the reactant complex of the gas-phase ligand exchange MoOCl3 + SiH3N(CH3)2 → MoO(N(CH3)2)Cl2 + SiH3Cl (multiplicity = 2) was studied in PW6B95-D3(BJ)//ωB97X-D3(BJ) (remark: not checked against measurements), where its ΔH(298 K) relative to separated reactants equals -111.8 kJ/mol.
The etch step (*Si)2(*SiH)SiF + HF(g) + NH3(g) → (*Si)2SiF2 + *SiH2 + NH3(g) (HF breaking the Si-Si dimer bond, with NH3 as the proton's relay) on (2×1) Si(100) with H on every dimer atom, one each (surface unit cell of 1.18 nm²) was studied in r2SCAN+rVV10 (remark: the saddle covers only a later part of the step), where its lower-bound estimate of the imaginary harmonic frequency at the transition state equals 202 1/cm.
Within r2SCAN+rVV10, HfCp(NMe2)3 adsorbed on Si0.5Ge0.5(100)-(2×1), with one H on each dimer atom (coverage 0.82 × 10¹⁴ cm⁻², molecular state) (remark: one random arrangement of the alloy) is found to have a net Bader charge of the adsorbate of 0.01 e and a vacuum-level change caused by the adsorbate of -0.26 eV.
Within r2SCAN on r2SCAN+rVV10 geometries, the reaction Si-O + H2 → Si-H + H-O of one molecule with one Si-O bond in SiO2 (amorphous, Si:OH = 6:1, model formula Si36O75H6) (site selected as typical, Si–O distance 1.61 Å, first shell of 4 O for the attacked Si and 2 Si for the leaving O, Si–O–Si = 134°) (remark: barely checked against measurements; the glass is a bond-switching model; probably about 0.2 eV too low, to judge by coupled cluster on molecules) is found to have a barrier height ΔE‡ relative to the infinitely separated molecule and glass of 2.73 eV and an activation energy relative to the molecule's lowest-energy state next to the bond of 2.74 eV.
vacancy-compensated La-doped Pca2₁ Hf0.5Zr0.5O2, La on 6.25% of cation sites and vacancies on 1.56% of O sites ((111) film, biaxial strain ε = -1%, one quasi-random cation arrangement in a Hf15Zr15La2O63 cell) was studied in r2SCAN+rVV10, where its density equals 8.181 g/cm^3 and its effective phonon frequency of the polar modes equals 302 1/cm.
Within r2SCAN-D4//ωB97X-D3(BJ), dissociative electron attachment to gas-phase PtO2 yielding O⁻ and PtO (remark: not checked against measurements) is found to have a thermochemical threshold at 0 K of 3.55 eV.
The C_{O}-Ge_{Si} complex in alpha-quartz silica (charge 0, spin 1, about C1 symmetry, nucleus: O with 1 Si at 1.60 Å and 1 Ge at 1.74 Å, 2.93 Å from the atom with the most spin) was studied in PBEsol on HSE06 geometries, where its isotropic hyperfine interaction with the oxygen-17 nucleus equals -5.04 MHz, its axial component of the ¹⁷O hyperfine tensor, (A∥ − A_iso)/2 equals -1.58 MHz, its nuclear quadrupole coupling constant of ¹⁷O equals -5.92 MHz and its integrated spin magnetization in the atom's Voronoi volume equals 0.021 electrons.
a single Sn adatom on bare α-Al2O3(0001) (unreacted with the surface) was studied in DFT-PBEsol (remark: the same calculation in r2SCAN+rVV10 missed its lab check; the program warned about an electronic state), where its adatom binding energy E_b, free-atom reference (positive = bound) equals 2.01 eV.